According to optB88-vdW, PtSSe (C2/m) (+4.5% biaxial strain in the (010) plane, other dimensions held) has a computed smallest direct gap of 0.412 eV.
At the GGA-PBEsol level, Ru2GeSi (P21) (+1.6% uniaxial strain along [001]) shows a longest distance from Ru to its first shell of neighbours of 2.950 Å and a mean transverse strain of -0.564 %.